Simulation summary

r2SCAN+rVV10 gives the (110) surface of Mn3V4LiK8H24 (Pm-3m) a surface energy σ of 0.7 J/m².
r²SCAN predicts that the (11-20) surface of Fe5VTi6N2 (R-3m) has a surface energy σ of 2.5 J/m².